fluorine at the Σ5 (310)[001] symmetric tilt grain boundary in fcc copper (interstitial site of lowest energy, 1 impurity atom per 0.81 nm²) was studied in r2SCAN (remark: this method missed its lab check), where its segregation energy ΔE_seg from a bulk Cu substitutional site (negative if bound) equals -0.75 eV.